Formula  Case  Theory  Remark  Initial-state O 1s core-level shift (CLS) from the mean O binding energy in the defect-free film [eV]  ΔEB(O 1s, initial state) with respect to the same site in the defect-free cell [eV]
amorphous InGaZnO4 of low density (4.75 g/cm³)  O atom (bonded to 1 In, 1 Ga and 1 Zn; 2.71 Å from the defect) at interstitial H (charge -1; as H on metal; nearest metals Ga at 1.6 Å, Ga at 2.0 Å, Ga at 2.8 Å, Zn at 3.3 Å and In at 3.4 Å)  DFT-r2SCAN  not checked against measurements; a learned potential made the glass; usually not the lowest form at this charge; without the cell's charged background, about 0.2 eV higher per unit of positive charge; with the core hole its sign may differ  -0.03  -0.13